With AFQMC, we obtain for InAsO3 in R3m a crystal binding energy relative to isolated atoms of 4.309 eV per atom.
Calculations on LiBaP in P-6m2 with AFQMC yield a crystal binding energy relative to isolated atoms of 3.389 eV per atom.
With AFQMC, we obtain for AsSCl in P2_1/m a crystal binding energy relative to isolated atoms of 2.840 eV per atom.
With AFQMC, we obtain for SrCaCl4 in Cmmm a crystal binding energy relative to isolated atoms of 4.279 eV per atom.
Calculations on CuSiPS in R3m with AFQMC yield a crystal binding energy relative to isolated atoms of 4.162 eV per atom.
With AFQMC, we obtain for Sr2SiGeO6 in Fm-3m a crystal binding energy relative to isolated atoms of 5.644 eV per atom.
Calculations on ZnAl2SiN4 in I-42m with AFQMC yield a crystal binding energy relative to isolated atoms of 5.381 eV per atom.
Calculations on Na3TeH in Pm-3m with AFQMC yield a crystal binding energy relative to isolated atoms of 2.430 eV per atom.
With AFQMC, we obtain for zinc-blende SrO a crystal binding energy relative to isolated atoms of 4.968 eV per atom. In the lab, SrO (Fm-3m) shows a cohesive energy of 5.2 eV per atom (atomization enthalpy at 298 K, from measured heats, thermochemical cycle).
Calculations on KSbSe2 in C2/c with AFQMC yield a crystal binding energy relative to isolated atoms of 2.996 eV per atom.
With AFQMC, we obtain for MgZnO2 in R-3m a crystal binding energy relative to isolated atoms of 4.454 eV per atom.
Calculations on CsHBrI in Pm with AFQMC yield a crystal binding energy relative to isolated atoms of 2.483 eV per atom.